First-principles data

| formula | symmetry | method | result | measured |
|---|---|---|---|---|
| monoclinic AmI₂·2H₂O | C2/c | r2SCAN meta-GGA | electron mass 5° off the ab-plane normal 0.31 mₑ; me* perpendicular to that axis 0.27 mₑ | - |
| MnH2Br4 | P-1 | r2SCAN+U+rVV10 | electron m* (∥ a) 0.70 mₑ | - |
| monoclinic LaAg₃P₂S₈ | C2/c | r2SCAN meta-GGA | electron effective mass at 10° from the c axis 0.96 mₑ; electron effective mass me* along the b direction 1.0 mₑ; electron effective mass at 10° from the normal to the bc plane 1.9 mₑ | - |
| monoclinic C₂H₉GaN₂ | Cc | r2SCAN+rVV10 | electron effective mass at 6° from the c axis 1.0 mₑ; electron effective mass at 6° from the normal to the bc plane 2.3 mₑ; electron effective mass me* along the b direction 8.0 mₑ | - |
| monoclinic C₁₀H₈CaCuO₁₁ | C2/c | r2SCAN+rVV10 | electron effective mass at 19° from the a axis 4.2 mₑ | - |
| Dy2Mo2O7 | I41/a | r2SCAN+U | electron effective mass in the ab plane 1.6 mₑ; c-axis electron effective mass 2.4 mₑ | - |
| triclinic C₁₇H₁₀N₂O₄ | P-1 | r2SCAN+rVV10 | electron m* (∥ a) 5.5 mₑ | - |
| monoclinic Ni(NH₃)₄(SCN)₂ | C2/m | r2SCAN+rVV10 | electron effective mass me* along the b direction 4.5 mₑ; electron effective mass at 11° from [10−1] 4.6 mₑ; electron effective mass at 25° from [101] 8.1 mₑ | - |
| rhombohedral silver thioaluminate | R-3m | r2SCAN meta-GGA | electron effective mass in the ab plane 0.42 mₑ; c-axis electron effective mass 0.41 mₑ | - |
| trigonal RbTlMo₂O₈ | P-3m1 | r2SCAN meta-GGA | electron effective mass in the ab plane 5.7 mₑ | - |
| hexagonal baria | P6₃/mmc | r2SCAN+rVV10 | electron effective mass in the ab plane 0.37 mₑ; c-axis electron effective mass 0.58 mₑ | BaO (phase not stated): electron mass 0.59 m_e (600 K, Hall mobility), electron mass 0.86 m_e (500 to 700 K, polaron, Hall mobility) |
| rhombohedral LiAuF₂ | R-3m | r2SCAN meta-GGA | electron effective mass in the ab plane 3.1 mₑ; c-axis electron effective mass 0.52 mₑ | - |
| monoclinic C₁₄H₈MnN₈ | C2/c | r2SCAN+rVV10 | electron m* (∥ a) 2.2 mₑ | - |
| monoclinic C₈H₁₀K₂O₁₀ | P2₁/c | r2SCAN+rVV10 | electron effective mass at 9° from [10−1] 5.8 mₑ; electron effective mass at 6° from [101] 8.5 mₑ | - |
| orthorhombic C₁₃H₈N₂O₅ | Fdd2 | r2SCAN+rVV10 | electron m* (∥ a) 2.2 mₑ; electron effective mass me* along the b direction 3.0 mₑ; c-axis electron effective mass 8.5 mₑ | - |
| Ag3TaTe2Se2 | Cmm2 | r2SCAN+rVV10 | electron m* (∥ a) 0.76 mₑ; electron effective mass me* along the b direction 1.2 mₑ; c-axis electron effective mass 1.8 mₑ | - |